Simulation summary

- Cs2TcBr5Cl in I4mm: r²SCAN+rVV10 net magnetic moment μ 0.0 Bohr magnetons per atom
- manganese ruthenium silicide (MnRuSi2) in Pmma: r2SCAN meta-GGA net magnetic moment μ 0.2 Bohr magnetons per atom
- europium copper silicide (EuCu2Si2) in I4/mmm: r2SCAN meta-GGA net magnetic moment μ 0.0 Bohr magnetons per atom
- Ni-Pt compound Ni2Pt3 in P-1: r2SCAN meta-GGA net magnetic moment μ 0.6 Bohr magnetons per atom